DFT results

[r2SCAN meta-GGA] MgRu2Ge2 (I4/mmm, tetragonal): density = 7.285 g/cm3, nearest-neighbor distance averaged over all atoms = 2.562 Å, lattice constant a = 4.215 Å, c = 9.537 Å, mean distance between the magnesium site and the 18 closest atoms = 3.240 Å